Crystal & Symmetry & Theory & Result \\
\hline
Mg$_{2}$TiTa$_{2}$N$_{6}$ & C2/m, #12 & r2SCAN shifted to the HSE06 gap & refractive index at 589 nm normal to the ab plane 2.75; refractive index for 589 nm light polarised parallel to the b-axis 3.45; refractive index at 589 nm for light polarized along a 3.50 \\
C$_{14}$H$_{10}$Cl$_{2}$N$_{2}$O & P$\bar{1}$, #2 & r2SCAN+rVV10 shifted to the HSE06 gap & refractive index at 589 nm in a direction 21° from the a axis 1.76; principal refractive index at 589 nm (axis inclined 21° to c) 1.83; index of refraction at 32° to the b-axis for a wavelength of 589 nm 1.91 \\